Calculated properties

We ran HSE06 on a substitutional Au impurity adjacent to a substitutional Sb impurity in elemental silicon (Si) (charge +1, spin 1/2, about Cs symmetry, nucleus: Si with 4 Si at 2.35 to 2.37 Å, 6.07 Å from the atom with the most spin, mean of 2 alike) (remark: the ground state is unsure; the isotropic part lacks core polarization) and found that its ²⁹Si principal hyperfine coupling constant (smallest in magnitude) is -10.3 MHz, its intermediate-magnitude principal value of the ²⁹Si hyperfine tensor is -11.2 MHz and its ²⁹Si principal hyperfine coupling constant of largest magnitude is -24.3 MHz.